Simulation summary

formula & system & method & remark & binding energy E$_{b}$ of the oxygen 1s level with respect to the vacuum level of the surface without adsorbates (calibrated to one measured line) [eV] & O 1s BE shift from the substrate signal [eV] \\
\hline
α-cristobalite SiO2(101) with 4.9 single silanols per nm² & surface O atom (bonded to H and Si, and to Ga of the adsorbate; donating an H bond to O; 0.1 Å below the adsorbate-free surface's top heavy atom) beside intact adsorbed GaBr3, coverage 0.61 per nm² & PBEsol ΔSCF on r²SCAN+rVV10 geometries & its lab check passed, but had no case like this & 539.38 & 1.43 \\
HfO$_{2}$(001) (monoclinic, hydroxylated, bridging OH at 7.6 nm⁻²) & O atom (bonded to C, and to 2 Hf of the surface; accepting an H bond from O) of intact adsorbed CO2, coverage 0.95 per nm² & PBEsol ΔSCF on r²SCAN+rVV10 geometries & its lab check passed, but had no case like this; a bond of the surface opens & 536.86 & 1.46 \\